formula  space group  method  result
Ba8GeN2  C2/m, monoclinic  r²SCAN+rVV10  field gradient Vzz (Ge) -10.1 ×10²¹ V/m²; field gradient's asymmetry (Ge) 0.25; quadrupole coupling size (Ge) 47.9 MHz; highest NQR line (Ge) 7.94 MHz; field gradient Vzz (N) -0.55 ×10²¹ V/m²; field gradient's asymmetry (N) 0.56
Mn2Si  I4/mmm, tetragonal  r2SCAN  field gradient Vzz (Mn) 2.41 ×10²¹ V/m²; field gradient's asymmetry (Mn) 0.00; quadrupole coupling size (Mn) 19.3 MHz; highest NQR line (Mn) 5.78 MHz; field gradient Vzz (Si) -3.44 ×10²¹ V/m²; field gradient's asymmetry (Si) 0.00
V4AlSiC2  P-6m2  r2SCAN  field gradient Vzz (C) 0.04 ×10²¹ V/m²; field gradient's asymmetry (C) 0.00
SrMnCuAs2  I-4m2, tetragonal  r2SCAN  field gradient Vzz (Sr) 0.40 ×10²¹ V/m²; field gradient's asymmetry (Sr) 0.00; quadrupole coupling size (Sr) 2.95 MHz; highest NQR line (Sr) 0.492 MHz; field gradient Vzz (Mn) 1.84 ×10²¹ V/m²; field gradient's asymmetry (Mn) 0.00
Ba2Ga4AlGe3  P-4m2  r2SCAN  field gradient Vzz (Ba) 1.66 ×10²¹ V/m²; field gradient's asymmetry (Ba) 0.02; quadrupole coupling size (Ba) 9.45 MHz; highest NQR line (Ba) 4.72 MHz; field gradient Vzz (Al) -1.62 ×10²¹ V/m²; field gradient's asymmetry (Al) 0.00
C7H13CoN12  P-1, triclinic  r²SCAN+rVV10  field gradient Vzz (Co) 0.86 ×10²¹ V/m²; field gradient's asymmetry (Co) 0.66; quadrupole coupling size (Co) 8.72 MHz; highest NQR line (Co) 1.78 MHz
CsLiCd2Br6  C2/c, monoclinic  r²SCAN+rVV10  field gradient Vzz (Cs) -3.91 ×10²¹ V/m²; field gradient's asymmetry (Cs) 0.37; quadrupole coupling size (Cs) 0.324 MHz; highest NQR line (Cs) 0.069 MHz; field gradient Vzz (Li) -0.088 ×10²¹ V/m²; field gradient's asymmetry (Li) 0.16
Rb3CeY2S6  C2/m, monoclinic  r²SCAN+rVV10  field gradient Vzz (Y) 2.13 ×10²¹ V/m²; field gradient's asymmetry (Y) 0.02
NaBaB9O15  R3c, rhombohedral  r2SCAN  field gradient Vzz (Na) 0.66 ×10²¹ V/m²; field gradient's asymmetry (Na) 0.00; quadrupole coupling size (Na) 1.66 MHz; highest NQR line (Na) 0.829 MHz; field gradient Vzz (Ba) 14.5 ×10²¹ V/m²; field gradient's asymmetry (Ba) 0.00
MgCoGe2  Cmcm, orthorhombic  r2SCAN  field gradient Vzz (Mg) -2.12 ×10²¹ V/m²; field gradient's asymmetry (Mg) 0.88; quadrupole coupling size (Mg) 10.2 MHz; highest NQR line (Mg) 2.76 MHz; field gradient Vzz (Co) 0.58 ×10²¹ V/m²; field gradient's asymmetry (Co) 0.02
Ca3Pd5Ga2  P4/mbm, tetragonal  r2SCAN  field gradient Vzz (Ga) -3.64 ×10²¹ V/m²; field gradient's asymmetry (Ga) 0.60; quadrupole coupling size (Ga) 15.1 MHz; highest NQR line (Ga) 7.97 MHz
NbPd9In2  P4/mmm  r2SCAN  field gradient Vzz (Nb) 0.29 ×10²¹ V/m²; field gradient's asymmetry (Nb) 0.00; quadrupole coupling size (Nb) 2.21 MHz; highest NQR line (Nb) 0.368 MHz; field gradient Vzz (In) 0.75 ×10²¹ V/m²; field gradient's asymmetry (In) 0.00
Cs2CePd3S6  Fmmm, orthorhombic  r²SCAN+rVV10  field gradient Vzz (Ce) -6.59 ×10²¹ V/m²; field gradient's asymmetry (Ce) 0.15
SrPtGeO5  C2/c, monoclinic  r2SCAN  field gradient Vzz (Sr) 13.1 ×10²¹ V/m²; field gradient's asymmetry (Sr) 0.29; quadrupole coupling size (Sr) 96.7 MHz; highest NQR line (Sr) 16.0 MHz; field gradient Vzz (Ge) 2.43 ×10²¹ V/m²; field gradient's asymmetry (Ge) 0.15
Ba3Ir(CN)3  P63/m, hexagonal  r2SCAN  field gradient Vzz (N) -3.45 ×10²¹ V/m²; field gradient's asymmetry (N) 0.86; quadrupole coupling size (N) 1.70 MHz; highest NQR line (N) 1.64 MHz
Ti2Ru3Ga  P4/mmm, tetragonal  r2SCAN  field gradient Vzz (Ti) 0.75 ×10²¹ V/m²; field gradient's asymmetry (Ti) 0.00; quadrupole coupling size (Ti) 4.49 MHz; highest NQR line (Ti) 0.963 MHz; field gradient Vzz (Ga) -2.90 ×10²¹ V/m²; field gradient's asymmetry (Ga) 0.00
Y4CoSe3  P2/c, monoclinic  r2SCAN  field gradient Vzz (Co) -0.53 ×10²¹ V/m²; field gradient's asymmetry (Co) 0.89; quadrupole coupling size (Co) 5.39 MHz; highest NQR line (Co) 1.06 MHz
LiPb2Br6  Pnnm, orthorhombic  r²SCAN+rVV10  field gradient Vzz (Li) -0.03 ×10²¹ V/m²; field gradient Vzz (Pb) 3.24 ×10²¹ V/m²; field gradient's asymmetry (Pb) 0.39
CrSnRuO6  P42nm  r²SCAN+U  field gradient Vzz (Cr) -1.53 ×10²¹ V/m²; field gradient's asymmetry (Cr) 0.49; quadrupole coupling size (Cr) 5.54 MHz; highest NQR line (Cr) 2.88 MHz; field gradient Vzz (Sn) 4.36 ×10²¹ V/m²; field gradient's asymmetry (Sn) 0.96
Ni2RuPdAl4  R-3m, rhombohedral  r2SCAN  field gradient Vzz (Ni) 0.23 ×10²¹ V/m²; field gradient's asymmetry (Ni) 0.00; quadrupole coupling size (Ni) 0.904 MHz; highest NQR line (Ni) 0.452 MHz; field gradient Vzz (Ru) -3.11 ×10²¹ V/m²; field gradient's asymmetry (Ru) 0.00
CsCuScTe3  P21/m, monoclinic  r²SCAN+rVV10  field gradient Vzz (Cs) -7.02 ×10²¹ V/m²; field gradient's asymmetry (Cs) 0.78; quadrupole coupling size (Cs) 0.582 MHz; highest NQR line (Cs) 0.117 MHz; field gradient Vzz (Cu) -2.85 ×10²¹ V/m²; field gradient's asymmetry (Cu) 0.72
Sr2Zn2GeSi  P-6m2  r2SCAN  field gradient Vzz (Sr) -1.20 ×10²¹ V/m²; field gradient's asymmetry (Sr) 0.00; quadrupole coupling size (Sr) 8.85 MHz; highest NQR line (Sr) 1.48 MHz; field gradient Vzz (Ge) -1.33 ×10²¹ V/m²; field gradient's asymmetry (Ge) 0.00
Ac2ZrP2N6  R-3m, rhombohedral  r2SCAN  field gradient Vzz (P) -1.93 ×10²¹ V/m²; field gradient's asymmetry (P) 0.00; field gradient Vzz (N) 1.50 ×10²¹ V/m²; field gradient's asymmetry (N) 0.47; quadrupole coupling size (N) 0.743 MHz; highest NQR line (N) 0.645 MHz
La2SnO2Se3  Pnma, orthorhombic  r2SCAN  field gradient Vzz (O) 0.30 ×10²¹ V/m²; field gradient's asymmetry (O) 0.26; quadrupole coupling size (O) 0.185 MHz; highest NQR line (O) 0.055 MHz
RbAlSiO4  Pna21, orthorhombic  r2SCAN  field gradient Vzz (Rb) 4.03 ×10²¹ V/m²; field gradient's asymmetry (Rb) 0.27; quadrupole coupling size (Rb) 13.0 MHz; highest NQR line (Rb) 6.58 MHz; field gradient Vzz (Al) -0.26 ×10²¹ V/m²; field gradient's asymmetry (Al) 0.97
AuSbAs2  C2/m, monoclinic  r2SCAN  field gradient Vzz (Sb) -13.4 ×10²¹ V/m²; field gradient's asymmetry (Sb) 0.27; quadrupole coupling size (Sb) 175 MHz; highest NQR line (Sb) 51.9 MHz; field gradient Vzz (As) 6.04 ×10²¹ V/m²; field gradient's asymmetry (As) 0.57
Mg3V2Al18  Fd-3m, cubic  r2SCAN  field gradient Vzz (V) -1.21 ×10²¹ V/m²; field gradient's asymmetry (V) 0.00; quadrupole coupling size (V) 1.52 MHz; highest NQR line (V) 0.326 MHz
Sr4Al6PoO12  I-43m, cubic  r2SCAN  field gradient Vzz (Sr) 8.38 ×10²¹ V/m²; field gradient's asymmetry (Sr) 0.00; quadrupole coupling size (Sr) 61.8 MHz; highest NQR line (Sr) 10.3 MHz; field gradient Vzz (Al) 1.52 ×10²¹ V/m²; field gradient's asymmetry (Al) 0.00
Ca4RhCu  C2/c  r2SCAN  field gradient Vzz (Rh) -9.95 ×10²¹ V/m²; field gradient's asymmetry (Rh) 0.33; field gradient Vzz (Cu) 2.36 ×10²¹ V/m²; field gradient's asymmetry (Cu) 0.15; quadrupole coupling size (Cu) 12.5 MHz; highest NQR line (Cu) 6.29 MHz
C9H9F3N2O3S  P21, monoclinic  r²SCAN+rVV10  field gradient Vzz (S) -26.9 ×10²¹ V/m²; field gradient's asymmetry (S) 0.66; quadrupole coupling size (S) 45.1 MHz; highest NQR line (S) 24.1 MHz
TlWOCl4  C2/m, monoclinic  r²SCAN+U+rVV10  field gradient Vzz (Tl) 4.58 ×10²¹ V/m²; field gradient's asymmetry (Tl) 0.73; field gradient Vzz (W) -21.7 ×10²¹ V/m²; field gradient's asymmetry (W) 0.29; field gradient Vzz (O) 1.40 ×10²¹ V/m²; field gradient's asymmetry (O) 0.21
barium zincate  Pnma, orthorhombic  r2SCAN  field gradient Vzz (Ba) 3.87 ×10²¹ V/m²; field gradient's asymmetry (Ba) 0.90; quadrupole coupling size (Ba) 22.1 MHz; highest NQR line (Ba) 12.4 MHz; field gradient Vzz (Zn) -9.69 ×10²¹ V/m²; field gradient's asymmetry (Zn) 0.38